{"formula": "β-trisilicon tetranitride", "case": "lead incorporated on the silicon sublattice (PbSi), in the growth that favours it most", "xc": "r²SCAN with HSE06 band edges", "defect formation energy at mid-gap [eV]": 5.60}
{"formula": "BeLiN", "sg": "P21/c", "case": "antisite lithium on the beryllium sublattice (LiBe), in the growth that favours it most", "xc": "r²SCAN with HSE06 band edges", "defect formation energy at mid-gap [eV]": 0.98}